Calculated properties

Crystal & Case & Theory & Remark & Result \\
\hline
thermal ALD of Mo on Mo(110) from MoCp2Cl2, then NH3, then H2 & doses: 10 Pa for 2 s then 100 Pa for 10 s then 100 Pa for 10 s, with 5 s purges & a mean-field microkinetic model on rev-vdW-DF2 (worse than guessing on published processes) & this model missed its lab check; the precursor already loosens a ligand as it lands; the model has no sink for the precursor's carbon, so any that stays limits growth; no growth of Mo, with solid MoC favoured; that may be false, as this functional puts deposition too far uphill & net Mo deposition per ALD cycle at 200 °C 0.00 atoms/nm²; net Mo deposition per ALD cycle at 300 °C 0.0052 atoms/nm²; net Mo deposition per ALD cycle at 400 °C 0.032 atoms/nm² \\
thermal ALD MoSi$_{2}$ (substrate: hexagonal MoSi$_{2}$(10-11), termination: Si, pulse order: MoCl$_{4}$, SiH$_{3}$N(CH$_{3}$)$_{2}$) & doses: 10 Pa for 2 s then 100 Pa for 10 s, with 5 s purges & a mean-field microkinetic model on r²SCAN+rVV10//rev-vdW-DF2 (worse than guessing on published processes) & this model missed its lab check; some by-products' volatility is assumed; saturation is unsure, as dense layers rebuild the surface; self-limited growth, off the film's composition, with solid C favoured; the amount may depend on the film's assumed reach & net Mo deposition per ALD cycle at 400 °C 1.0 atoms/nm²; net Si deposition per ALD cycle at 400 °C 0.48 atoms/nm² \\